* K2PuZrTe4 (P2/m): r2SCAN+rVV10 largest local spin moment inside an integration sphere 5.12 μ_B
* Cs2RbRhO2 (Pnnm): r2SCAN+rVV10 electron effective mass 20.00 m_0
* Ag7Zn3 (C2/m): DFT (r2SCAN) volume per atom 16.3 Å^3/atom
* Na2UPuBr8 (P2/m): r2SCAN+U size of the spin moment per uranium atom with spin-orbit interaction included 2.64 μ_B, size of the spin moment per plutonium atom with spin-orbit interaction included 4.64 μ_B, spin contribution to the total magnetic moment with SOC 7.75 μB per formula unit
* RaV2O5 (Pmmn): r2SCAN+U E_f -2.74 eV atom⁻¹
* Th2N2Se (P-3m1): r2SCAN + SOC VB spin splitting 0.00 meV, valence-band spin-splitting constant 0.00 eV Å, conduction-band spin splitting 0.00 meV, coefficient α of the linear-in-k spin splitting in the conduction band 0.00 eV Å
* La2PdAuGe2 (P-6m2): DFT (r2SCAN) Vzz at the La nucleus -2.83 ×10²¹ V/m², EFG asymmetry parameter η at the La site 0.00, La quadrupolar coupling magnitude 14.1 MHz, highest La NQR frequency 3.02 MHz, Vzz at the Pd nucleus 12.3 ×10²¹ V/m², EFG asymmetry parameter η at the Pd site 0.00
* Ag2ICl4 (C2/m): r2SCAN+rVV10 nearest-neighbour bond length d(I–Cl) 2.49 angstrom, nearest-neighbour bond length d(Ag–Cl) 2.51 angstrom
* double perovskite LiPr2RuO6: DFT (r2SCAN) (remark: 4f levels left out) hull distance 0.0 meV atom⁻¹, calculated density 6.63 g cm⁻³, net magnetic moment excluding 4f moments 0.00 μB per formula unit
* Cs2PaSI5 (I4mm): r2SCAN+rVV10 shifted to the HSE06 gap lowest photon energy with direct absorption coefficient α_dir ≥ 1 μm⁻¹ 3.11 eV, computed absorption edge offset above Eg 0.22 eV, lowest photon energy with direct absorption coefficient α_dir ≥ 10 μm⁻¹ 3.37 eV, α_dir(589 nm) 0.00 per μm, ideal solar cell efficiency η (thickness L = 0.5 μm, direct absorption) 3.3 %
* Ba2Mg3In5 (P-4m2): DFT (r2SCAN) volume per atom 30.1 Å^3/atom
* Ag2Pd(NO2)4 (P2_1/c): DFT (r2SCAN) mean Bader charge on silver atoms 0.76 e, mean Bader charge on palladium atoms 0.83 e, mean Bader charge on nitrogen atoms 0.49 e, mean Bader charge on oxygen atoms -0.54 e
* C12H18ClIrO (P-1): r2SCAN+rVV10 shifted to the HSE06 gap lowest photon energy with direct absorption coefficient α_dir ≥ 1 μm⁻¹ 4.06 eV, computed absorption edge offset above Eg 0.07 eV, lowest photon energy with direct absorption coefficient α_dir ≥ 10 μm⁻¹ 4.78 eV, α_dir(589 nm) 0.00 per μm, ideal solar cell efficiency η (thickness L = 0.5 μm, direct absorption) 0.0 %
* K2S3O6 (Pnma): DFT (r2SCAN) elastic stiffness constant C44 8.0 GPa, elastic stiffness constant C55 7.8 GPa, elastic stiffness constant C66 7.6 GPa
* BiSc4Te3 (Cmmm): r2SCAN+rVV10 compression modulus 68 GPa
* CrRh2Pd (R-3m): DFT (r2SCAN) free-carrier plasma frequency 5.83 eV, Fermi-surface rms average of vF 4.55 ×10⁵ m/s, figure of merit ρ0λ 7.27 ×10⁻¹⁶ Ω m², minimum plasma frequency 2.81 eV, maximum Drude plasma frequency 6.85 eV, ρ0λ along the best axis 5.43 ×10⁻¹⁶ Ω m²
* Bi2CuRhO6 (P2_1/c): DFT (r2SCAN) size of the spin moment per copper atom with spin-orbit interaction included 0.55 μ_B, size of the spin moment per rhodium atom with spin-orbit interaction included 0.20 μ_B
* VW3Mo2 (Cmmm): DFT (r2SCAN) DOS at EF with SOC 0.45 per eV per atom
* InBr3 (C2/m): r2SCAN+rVV10 elastic stiffness constant C46 -1.5 GPa
* Cs3Pm2BiSe6 (C2/m): r2SCAN+rVV10 density-of-states mass of conduction electrons 1.3 m_0, effective density of states in the conduction band at 300 K 3.7e+19 cm^-3, energy separation to the next conduction band 0.35 eV, effective mass (holes) 1.5 m_0, m*_DOS,h 5.2 m_0, effective density of states in the valence band at 300 K 3e+20 cm^-3
* Hf2Ni12P7 (P-6): DFT (r2SCAN) compression modulus 210 GPa
* MoPd2 (Immm): DFT (r2SCAN) E_f -0.08 eV atom⁻¹
* Cr3Rh2Ir3 (Immm): DFT (r2SCAN) resistivity × MFP, worst axis 16.1 ×10⁻¹⁶ Ω m², spin polarisation of the current 18 %
* K4Rh3IrO8 (R-3m): DFT (r2SCAN) number of electrons in occupied 3p states per K atom 5.9, barycentre of the filled part of the K 3p band referenced to the valence band edge Ev -14.12 eV, number of electrons in occupied 4d states per Rh atom 7.4, barycentre of the filled part of the Rh 4d band referenced to the valence band edge Ev -2.44 eV, number of electrons in occupied 5d states per Ir atom 7.1, barycentre of the filled part of the Ir 5d band referenced to the valence band edge Ev -2.24 eV